{"formula": "diamond cubic Si", "sg": "Fd-3m", "case": "C on Si's site next to interstitial Co, net spin 2 μB at charge +1 and 1 μB at charge 0", "xc": "HISS", "remark": "the pair isn't bound at some charges; such values missed their lab check", "E(q = +1, Req of q = 0) − E(q = +1, Req of q = +1) [eV]": 0.35, "Huang–Rhys factor for lattice relaxation after the charge-state change 0 → +1, evaluated in charge state +1": 15, "effective mode energy in charge state +1, one-dimensional +1/0 configuration coordinate [meV]": 23, "E(q = 0, Req of q = +1) − E(q = 0, Req of q = 0) [eV]": 0.39, "Huang–Rhys factor for lattice relaxation after the charge-state change +1 → 0, evaluated in charge state 0": 15, "effective mode energy in charge state 0, one-dimensional +1/0 configuration coordinate [meV]": 26}
{"formula": "3C-SiC", "sg": "F-43m", "case": "Cu on Si's site, net spin 2 μB at charge -1 and 1 μB at charge -2", "xc": "HSE06", "remark": "the spin is unsure; such values missed their lab check", "E(q = -1, Req of q = -2) − E(q = -1, Req of q = -1) [eV]": 0.27, "Huang–Rhys factor for lattice relaxation after the charge-state change -2 → -1, evaluated in charge state -1": 4.7, "effective mode energy in charge state -1, one-dimensional -1/-2 configuration coordinate [meV]": 47, "E(q = -2, Req of q = -1) − E(q = -2, Req of q = -2) [eV]": 0.27, "Huang–Rhys factor for lattice relaxation after the charge-state change -1 → -2, evaluated in charge state -2": 4.7, "effective mode energy in charge state -2, one-dimensional -1/-2 configuration coordinate [meV]": 48}
{"formula": "quartz (SiO2)", "sg": "P3_221", "case": "Ge_Si–Al_Si complex, spin state with total moment 1 μB for defect charge 0 and 0 μB for defect charge -1", "xc": "HSE06", "remark": "such values missed their lab check", "E(q = 0, Req of q = -1) − E(q = 0, Req of q = 0) [eV]": 0.81, "Huang–Rhys factor for lattice relaxation after the charge-state change -1 → 0, evaluated in charge state 0": 18, "effective mode energy in charge state 0, one-dimensional 0/-1 configuration coordinate [meV]": 31, "E(q = -1, Req of q = 0) − E(q = -1, Req of q = -1) [eV]": 1.31, "Huang–Rhys factor for lattice relaxation after the charge-state change 0 → -1, evaluated in charge state -1": 26, "effective mode energy in charge state -1, one-dimensional 0/-1 configuration coordinate [meV]": 41}
{"formula": "alpha-Al2O3", "sg": "R-3c", "case": "Ge_Al defect, spin state with total moment 1 μB for defect charge -2 and 0 μB for defect charge -3", "xc": "HISS", "remark": "one charge is never the lowest (negative U); such values missed their lab check", "E(q = -2, Req of q = -3) − E(q = -2, Req of q = -2) [eV]": 1.72, "E(q = -3, Req of q = -2) − E(q = -3, Req of q = -3) [eV]": 1.90}
{"formula": "rutile SnO2", "sg": "P4_2/mnm", "case": "Ir_Sn defect, spin state with total moment 1 μB for defect charge +2 and 2 μB for defect charge +1", "xc": "HSE06", "remark": "such values missed their lab check", "E(q = +2, Req of q = +1) − E(q = +2, Req of q = +2) [eV]": 0.69, "Huang–Rhys factor for lattice relaxation after the charge-state change +1 → +2, evaluated in charge state +2": 14, "effective mode energy in charge state +2, one-dimensional +2/+1 configuration coordinate [meV]": 40, "E(q = +1, Req of q = +2) − E(q = +1, Req of q = +1) [eV]": 0.74, "Huang–Rhys factor for lattice relaxation after the charge-state change +2 → +1, evaluated in charge state +1": 14, "effective mode energy in charge state +1, one-dimensional +2/+1 configuration coordinate [meV]": 43}
{"formula": "wurtzite AlN", "case": "P_N defect, spin state with total moment 1 μB for defect charge +1 and 0 μB for defect charge 0", "xc": "HISS", "remark": "such values missed their lab check", "E(q = +1, Req of q = 0) − E(q = +1, Req of q = +1) [eV]": 0.80, "Huang–Rhys factor for lattice relaxation after the charge-state change 0 → +1, evaluated in charge state +1": 16, "effective mode energy in charge state +1, one-dimensional +1/0 configuration coordinate [meV]": 43, "E(q = 0, Req of q = +1) − E(q = 0, Req of q = 0) [eV]": 0.97, "Huang–Rhys factor for lattice relaxation after the charge-state change +1 → 0, evaluated in charge state 0": 16, "effective mode energy in charge state 0, one-dimensional +1/0 configuration coordinate [meV]": 56}
{"formula": "c-In2O3", "case": "N_O defect, spin state with total moment 0 μB for defect charge +1 and 1 μB for defect charge 0", "xc": "HISS", "remark": "one charge is never the lowest (negative U); a lower electronic state was found; such values missed their lab check", "E(q = +1, Req of q = 0) − E(q = +1, Req of q = +1) [eV]": 2.28}
{"formula": "wurtzite GaN", "sg": "P63mc", "case": "Ca on Ga's site next to Mn on Ga's site, net spin 3 μB at charge 0 and 4 μB at charge -1", "xc": "HISS", "remark": "such values missed their lab check", "E(q = 0, Req of q = -1) − E(q = 0, Req of q = 0) [eV]": 0.64, "Huang–Rhys factor for lattice relaxation after the charge-state change -1 → 0, evaluated in charge state 0": 11, "effective mode energy in charge state 0, one-dimensional 0/-1 configuration coordinate [meV]": 55, "E(q = -1, Req of q = 0) − E(q = -1, Req of q = -1) [eV]": 0.79, "Huang–Rhys factor for lattice relaxation after the charge-state change 0 → -1, evaluated in charge state -1": 13, "effective mode energy in charge state -1, one-dimensional 0/-1 configuration coordinate [meV]": 55}
{"formula": "zinc-blende GaP", "sg": "F-43m", "case": "Pd_Ga defect, spin state with total moment 3 μB for defect charge 0 and 2 μB for defect charge -1", "xc": "r2SCAN", "remark": "the spin is unsure; such values missed their lab check", "E(q = 0, Req of q = -1) − E(q = 0, Req of q = 0) [eV]": 0.17, "Huang–Rhys factor for lattice relaxation after the charge-state change -1 → 0, evaluated in charge state 0": 10, "effective mode energy in charge state 0, one-dimensional 0/-1 configuration coordinate [meV]": 15, "E(q = -1, Req of q = 0) − E(q = -1, Req of q = -1) [eV]": 0.16, "Huang–Rhys factor for lattice relaxation after the charge-state change 0 → -1, evaluated in charge state -1": 9.7, "effective mode energy in charge state -1, one-dimensional 0/-1 configuration coordinate [meV]": 15}
{"formula": "cubic diamond (C)", "case": "v_C–Al_C complex, spin state with total moment 2 μB for defect charge -1 and 1 μB for defect charge -2", "xc": "HSE06", "remark": "such values missed their lab check", "E(q = -1, Req of q = -2) − E(q = -1, Req of q = -1) [eV]": 0.06, "Huang–Rhys factor for lattice relaxation after the charge-state change -2 → -1, evaluated in charge state -1": 0.64, "effective mode energy in charge state -1, one-dimensional -1/-2 configuration coordinate [meV]": 95, "E(q = -2, Req of q = -1) − E(q = -2, Req of q = -2) [eV]": 0.06, "Huang–Rhys factor for lattice relaxation after the charge-state change -1 → -2, evaluated in charge state -2": 0.64, "effective mode energy in charge state -2, one-dimensional -1/-2 configuration coordinate [meV]": 96}
{"formula": "diamond-cubic Ge", "case": "Nb_Ge defect", "xc": "r2SCAN with HSE06 band edges", "remark": "an unsure finite-size correction; unreliable, as a larger cell changes the relaxation energy greatly; this method missed its lab check on levels", "Franck-Condon shift dFC for capture of an electron by a center of charge 0 [eV]": 0.16, "average phonon energy for electron capture in charge state 0 [meV]": 22}
{"formula": "HfZrO4", "sg": "Pc", "case": "Ta_Hf defect, spin state with total moment 0 μB for defect charge -3 and 1 μB for defect charge -4", "xc": "HSE06", "remark": "such values missed their lab check", "E(q = -3, Req of q = -4) − E(q = -3, Req of q = -3) [eV]": 1.17, "Huang–Rhys factor for lattice relaxation after the charge-state change -4 → -3, evaluated in charge state -3": 56, "effective mode energy in charge state -3, one-dimensional -3/-4 configuration coordinate [meV]": 17, "effective mode energy in charge state -4, one-dimensional -3/-4 configuration coordinate [meV]": 13}
{"formula": "m-ZrO2", "case": "N_i defect, spin state with total moment 0 μB for defect charge -1 and 1 μB for defect charge -2", "xc": "HISS", "remark": "a lower electronic state was found; one charge is never the lowest (negative U); from an extrapolated curve; such values missed their lab check", "E(q = -2, Req of q = -1) − E(q = -2, Req of q = -2) [eV]": 3.56}
{"formula": "β-Ga2O3", "sg": "C2/m", "case": "H_i–N_O complex, oxygen site having 3 gallium neighbours, mean distance 1.87 Å, excess of spin-up over spin-down worth 1 μB at charge +1 and 0 μB at charge 0, charge +1 relaxed to a metastable form", "xc": "HSE06", "remark": "one charge is never the lowest (negative U); from an extrapolated curve; such values missed their lab check", "E(q = +1, Req of q = 0) − E(q = +1, Req of q = +1) [eV]": 0.90, "Huang–Rhys factor for lattice relaxation after the charge-state change 0 → +1, evaluated in charge state +1": 26}
{"formula": "beta-Si3N4", "sg": "P63/m", "case": "interstitial Ta, net spin 3 μB at charge +2 and 2 μB at charge +1", "xc": "r2SCAN", "remark": "such values missed their lab check", "E(q = +2, Req of q = +1) − E(q = +2, Req of q = +2) [eV]": 0.66, "Huang–Rhys factor for lattice relaxation after the charge-state change +1 → +2, evaluated in charge state +2": 9.0, "effective mode energy in charge state +2, one-dimensional +2/+1 configuration coordinate [meV]": 60, "E(q = +1, Req of q = +2) − E(q = +1, Req of q = +1) [eV]": 0.59, "Huang–Rhys factor for lattice relaxation after the charge-state change +2 → +1, evaluated in charge state +1": 8.5, "effective mode energy in charge state +1, one-dimensional +2/+1 configuration coordinate [meV]": 56}
{"formula": "polar orthorhombic HfO2", "sg": "Pca2_1", "case": "C_O defect, oxygen site having 4 hafnium neighbours, mean distance 2.18 Å, excess of spin-up over spin-down worth 0 μB at charge +4 and 1 μB at charge +3, charge +4 relaxed to a metastable form", "xc": "HSE06", "remark": "it has rearranged away from the named sites; such values missed their lab check", "E(q = +4, Req of q = +3) − E(q = +4, Req of q = +4) [eV]": 1.50, "Huang–Rhys factor for lattice relaxation after the charge-state change +3 → +4, evaluated in charge state +4": 48, "effective mode energy in charge state +4, one-dimensional +4/+3 configuration coordinate [meV]": 27, "E(q = +3, Req of q = +4) − E(q = +3, Req of q = +3) [eV]": 1.53, "Huang–Rhys factor for lattice relaxation after the charge-state change +4 → +3, evaluated in charge state +3": 42, "effective mode energy in charge state +3, one-dimensional +4/+3 configuration coordinate [meV]": 32}
{"formula": "zinc-blende SiGe", "case": "v_Ge–B_Ge complex, chemically ordered alloy, total spin moment of 1 μ_B in the 0 charge state and 0 μ_B in the -1 charge state", "xc": "r2SCAN", "remark": "the same atoms are lower as another defect; the spin is unsure; a lower electronic state was found; from an extrapolated curve; such values missed their lab check", "E(q = 0, Req of q = -1) − E(q = 0, Req of q = 0) [eV]": 0.26, "Huang–Rhys factor for lattice relaxation after the charge-state change -1 → 0, evaluated in charge state 0": 19}
{"formula": "h-BN", "sg": "P6_3/mmc", "case": "H_i defect, spin state with total moment 0 μB for defect charge +1 and 1 μB for defect charge 0", "xc": "DD-r2SCAN", "remark": "one charge is never the lowest (negative U); such values missed their lab check", "E(q = +1, Req of q = 0) − E(q = +1, Req of q = +1) [eV]": 3.38, "Huang–Rhys factor for lattice relaxation after the charge-state change 0 → +1, evaluated in charge state +1": 17, "effective mode energy in charge state +1, one-dimensional +1/0 configuration coordinate [meV]": 205, "E(q = 0, Req of q = +1) − E(q = 0, Req of q = 0) [eV]": 1.52, "Huang–Rhys factor for lattice relaxation after the charge-state change +1 → 0, evaluated in charge state 0": 22, "effective mode energy in charge state 0, one-dimensional +1/0 configuration coordinate [meV]": 65}
{"formula": "B1 MgO", "case": "Re_Mg defect, spin state with total moment 2 μB for defect charge +1 and 1 μB for defect charge 0", "xc": "r2SCAN", "remark": "such values missed their lab check", "E(q = +1, Req of q = 0) − E(q = +1, Req of q = +1) [eV]": 1.17, "Huang–Rhys factor for lattice relaxation after the charge-state change 0 → +1, evaluated in charge state +1": 15, "effective mode energy in charge state +1, one-dimensional +1/0 configuration coordinate [meV]": 76, "E(q = 0, Req of q = +1) − E(q = 0, Req of q = 0) [eV]": 1.17, "Huang–Rhys factor for lattice relaxation after the charge-state change +1 → 0, evaluated in charge state 0": 15, "effective mode energy in charge state 0, one-dimensional +1/0 configuration coordinate [meV]": 75}
{"formula": "InGaZnO4", "sg": "P2/m", "case": "v_In–Sn_Ga complex, cation-ordered model, 6-fold O-coordinated In site, mean neighbour distance 2.19 Å, spin moment 2 μB at charge +2 and 1 μB at charge +1", "xc": "DD-r2SCAN", "remark": "the same atoms are lower as another defect; such values missed their lab check", "E(q = +2, Req of q = +1) − E(q = +2, Req of q = +2) [eV]": 1.17, "Huang–Rhys factor for lattice relaxation after the charge-state change +1 → +2, evaluated in charge state +2": 37, "effective mode energy in charge state +2, one-dimensional +2/+1 configuration coordinate [meV]": 28, "E(q = +1, Req of q = +2) − E(q = +1, Req of q = +1) [eV]": 1.28, "Huang–Rhys factor for lattice relaxation after the charge-state change +2 → +1, evaluated in charge state +1": 35, "effective mode energy in charge state +1, one-dimensional +2/+1 configuration coordinate [meV]": 32}
{"formula": "zinc-blende AlAs", "case": "v_As defect, spin state with total moment 0 μB for defect charge +3 and 1 μB for defect charge +2", "xc": "r2SCAN", "remark": "one charge is never the lowest (negative U); such values missed their lab check", "E(q = +3, Req of q = +2) − E(q = +3, Req of q = +3) [eV]": 0.55, "Huang–Rhys factor for lattice relaxation after the charge-state change +2 → +3, evaluated in charge state +3": 28, "effective mode energy in charge state +3, one-dimensional +3/+2 configuration coordinate [meV]": 19, "E(q = +2, Req of q = +3) − E(q = +2, Req of q = +2) [eV]": 0.45, "Huang–Rhys factor for lattice relaxation after the charge-state change +3 → +2, evaluated in charge state +2": 23, "effective mode energy in charge state +2, one-dimensional +3/+2 configuration coordinate [meV]": 19}
{"formula": "rutile GeO2", "case": "Hg_Ge defect, spin state with total moment 1 μB for defect charge +1 and 2 μB for defect charge 0", "xc": "HISS", "remark": "such values missed their lab check", "E(q = +1, Req of q = 0) − E(q = +1, Req of q = +1) [eV]": 0.97, "Huang–Rhys factor for lattice relaxation after the charge-state change 0 → +1, evaluated in charge state +1": 14, "effective mode energy in charge state +1, one-dimensional +1/0 configuration coordinate [meV]": 63, "E(q = 0, Req of q = +1) − E(q = 0, Req of q = 0) [eV]": 1.11, "Huang–Rhys factor for lattice relaxation after the charge-state change +1 → 0, evaluated in charge state 0": 16, "effective mode energy in charge state 0, one-dimensional +1/0 configuration coordinate [meV]": 63}
{"formula": "zinc-blende GaAs", "sg": "F-43m", "case": "Zn on Ga's site next to a vacancy of Ga, net spin 2 μB at charge 0 and 1 μB at charge -1", "xc": "DD-r2SCAN", "remark": "the same atoms are lower as another defect; it has rearranged away from the named sites; such values missed their lab check", "E(q = -1, Req of q = 0) − E(q = -1, Req of q = -1) [eV]": 0.68}
{"formula": "cubic ZnTe", "case": "v_Zn defect, spin state with total moment 0 μB for defect charge 0 and 1 μB for defect charge -1", "xc": "DD-r2SCAN", "remark": "the spin is unsure; such values missed their lab check", "E(q = -1, Req of q = 0) − E(q = -1, Req of q = -1) [eV]": 1.59}